Calculated properties

We ran HSE06 on CaMnF5 (calcium manganese fluoride) (No. 15) (remark: not the ground state) and found that its calculated E_LUMO − E_HOMO is 3.101 eV and its largest local magnetic moment (spin contribution) is 3.445 μ_B.

We ran PBEsol on substitutional Pb on the In site in In3Te4 (indium telluride) (No. 215) (1 out of 12) and found that its density of electronic states g(E) within roughly 0.4 eV on either side of the Fermi level is 0.437 states/eV per atom.

When the neutral F self-interstitial in PbReF6 (lead rhenium fluoride) (No. 148) (simulation box of 32 atoms) is calculated with LDA, the total magnetization of the cell is 11 μ_B and the largest local magnetic moment (spin contribution) is 2.127 μ_B.

When a neutral Ga-on-Al antisite defect (next to 4 N) in Ga6Al2N5As3 (No. 1) (simulation box of 32 atoms) is calculated with HSE06, the density of electronic states g(E) within roughly 0.4 eV on either side of the Fermi level is 0.028 states/eV per atom.